DFT results

Task: estimate the DFT (PBEsol) result for Al4NPAs2 (space group #160).
Answer: E_form -0.44 eV per atom